Simulation summary

Task: estimate the r²SCAN+rVV10 result for monoclinic La6SeS5 in C2/m, no. 12.
Answer: reflectance trough wavelength 520 nm and reflectivity at the bottom of the spectral dip 17 %

Task: estimate the DFT-r2SCAN result for tetragonal La2InGe2 in P4/mbm, no. 127.
Answer: La 5d PDOS per atom integrated over occupied states 2.1, occupied La 5d band centre relative to E_F -2.22 eV, La 4f PDOS per atom integrated over occupied states 0.2, occupied La 4f band centre relative to E_F -1.53 eV, In 5s PDOS per atom integrated over occupied states 1.2 and occupied In 5s band centre relative to E_F -5.20 eV

Q: What does r²SCAN+rVV10 give for rhombohedral Ti3TaSe8 in R-3m, no. 166?
A: The magnitude of C_Q(Ta) is 1037 MHz and the highest-frequency Ta NQR line is 222 MHz.

Task: estimate the r²SCAN+U result for orthorhombic Ba2La2Mn4O11 in Cmmm, no. 65.
Answer: shear elastic modulus 84.1 GPa, Young modulus 212 GPa, Poisson's coefficient ν 0.26, calculated density 6.40 g/cm^3, bulk modulus under hydrostatic loading 145 GPa and universal anisotropy index A^U 0.10

Q: What does DFT-r2SCAN give for monoclinic BaZnGa in C2/m, no. 12?
A: The Ga 4p PDOS per atom integrated over occupied states is 3.2 and the occupied Ga 4p band centre relative to E_F is -1.97 eV.

Q: What does r²SCAN+rVV10 give for monoclinic C11H18F3NO3 in P2_1/m, no. 11?
A: The electron effective mass along the b axis is 33 m_e and the electron effective mass at 4° from the a axis is 34 m_e.

Q: What does r²SCAN+U give for orthorhombic Sr4Fe4O11 in Cmmm, no. 65?
A: The C11 is 234 GPa, the C12 is 90.8 GPa, the C13 is 85.8 GPa, the C22 is 307 GPa, the C23 is 81.4 GPa and the C33 is 296 GPa.

Task: estimate the DFT-r2SCAN result for tetragonal YSc3Mg4 in P4/mmm, no. 123.
Answer: distance between the nearest scandium and magnesium atoms 3.12 angstrom and distance between the nearest yttrium and magnesium atoms 3.21 angstrom